Simulation summary

r2SCAN meta-GGA gives ZrWIr6 intermetallic in P-6m2 an absorption of a small sphere in water (400 to 700 nm) of 7.1 μm²/μm³ and an absorption of a small sphere in water (700 to 1350 nm) of 3.4 μm²/μm³.